Computed values

According to LAK on r2SCAN geometries, an In atom (bonded to 5 O at 2.04 to 2.24 Å) (the higher in coupling of 2 such) in InGaZnO₄ (amorphous, quench rate = 270 K/ps) (sample 3, generated by quenching, no defect introduced) (remark: such values missed their lab check, which had only other elements; a learned potential made the glass) has a QCC C_Q for In-115 of 355 MHz.